{"formula": "single B atom on a pristine freestanding 1H-WSe2 monolayer", "case": "at the transition state for permeation", "xc": "r2SCAN+rVV10", "remark": "bonds of the sheet break open; the top is no saddle, but the path's highest minimum", "strain energy of the sheet [eV]": 1.84, "net spin magnetisation [μ_B]": 1}
{"formula": "single Zr atom on unsupported 1H-phase MoSe2 monolayer with one substitutional O at an upper-face Se site", "case": "at the saddle point for penetration through the sheet", "xc": "r2SCAN+rVV10", "remark": "the top is a crossing of two electronic states; the highest hop lies on one face, not in the crossing", "distortion energy of the sheet [eV]": 1.01}
{"formula": "Y adatom on a free-standing 1T-TiS2 monolayer containing a single top-layer S vacancy", "case": "at the saddle point for penetration through the sheet", "xc": "r2SCAN+rVV10", "distortion energy of the sheet [eV]": 4.74}
{"formula": "one Y atom on free-standing monolayer 1H-MoSe2 with two neighbouring empty Se columns", "case": "at the transition state for passing through", "xc": "r2SCAN+rVV10", "remark": "the highest hop lies on one face, not in the crossing", "distortion energy of the sheet [eV]": 0.81}
{"formula": "one C atom on a suspended h-BN monolayer with an SW defect", "case": "saddle-point configuration for permeation, upper denotes one of the optimized defect's two different faces", "xc": "r2SCAN+rVV10", "remark": "bonds of the sheet break open; the atom heals the defect", "strain energy of the sheet [eV]": 6.38, "net spin magnetisation [μ_B]": 2, "largest opposing on-site moment, absolute value inside the PAW augmentation sphere [μ_B]": 0.34, "largest magnitude among the atomic moments, PAW sphere [μ_B]": 0.78}
{"formula": "Ca adatom on a free-standing 1T-TiS2 monolayer containing a single top-layer S vacancy", "case": "at the saddle point for penetration through the sheet", "xc": "r2SCAN+rVV10", "distortion energy of the sheet [eV]": 4.15}